With r²SCAN+U shifted to the HSE06 gap, we obtain for Cs2U3WO12 (cesium uranium tungsten oxide) in C2/m a n∞ of 1.99, a high-frequency dielectric constant of 3.97, an index of refraction at 589 nm of 2.05, a birefringence in the long-wavelength limit of 0.025, a refractive-index anisotropy at 589 nm of 0.021 and a Vd of 22.